First-principles data

| Compound | Symmetry | Method | Remark | Result | experimental value |
|---|---|---|---|---|---|
| C15H10BrFO2S | P-1 | r2SCAN+rVV10 | - | effective electron mass at 27° to the [111] direction 2.4 m_e; effective electron mass at 5° to the [1−11] direction 3.5 m_e; effective electron mass at 25° to the [10−1] direction 12 m_e | - |
| Rb5Nb2S4Cl9 | Immm | r2SCAN+rVV10 | - | atomic volume 27 Å³/atom | - |
| copper bismuth oxide | I4/mmm | r2SCAN | - | energy separation to the next valence band of the same spin 0.02 eV | - |
| AgPb2MnCl8 | P2/m | r2SCAN+U+rVV10 | - | absolute local spin moment on Ag including SOC 0.14 μ_B; absolute local spin moment on Mn including SOC 4.37 μ_B | - |
| TiFeIr6 | P4/mmm | r2SCAN | metallic, and in good metals electrons carry most of the heat | ratio of bulk modulus to shear modulus 1.81; longitudinal sound velocity 5.43 km/s; shear wave velocity 3.06 km/s; average acoustic velocity 3.40 km/s; Debye temperature T_D 420 K; minimum lattice thermal conductivity 1.1 W/m·K | - |
| TlAmBr3 | Cmcm | r2SCAN+rVV10 | - | a-axis hole effective mass 2.6 m_e; hole effective mass along the c axis 4.3 m_e | - |
| SrFeTa2N4 | Cmcm | HSE06 | - | calculated bandgap 0.0 eV | - |
| sodium scandium tetrafluoride | P31 | r2SCAN shifted to the HSE06 gap | - | refractive index at 589 nm (E ⊥ c) 1.48; refractive index n in the crystallographic c direction at λ = 589 nm 1.46 | NaScF4 (hexagonal): refractive index 1.431 (at 589 nm, in the basal plane) |
| SrCuCr2O8 | P-1 | r2SCAN | - | DOS effective mass m_d* of the conduction band 11 m_e; conduction-band effective DOS at 300 K 9.2e+20 per cm³; energy separation to the next conduction band of the same spin 0.95 eV; energy offset to the CBM of the other spin channel 0.97 eV; hole mass 4.8 m_e; hole DOS mass m_dh 4.3 m_e | - |
| CaLa4Y5 | C2/m | r2SCAN | - | net spin moment 0.0 μB per atom | - |
| SrAg2(CO3)2 | P-3 | r2SCAN+rVV10 | - | m_e* (∥ ab) 0.57 m_e; electron effective mass m_e* along the c direction 0.94 m_e | - |
| CsLaMgBr6 | P-31c | r2SCAN+rVV10 | - | atomic volume 40 Å³/atom | - |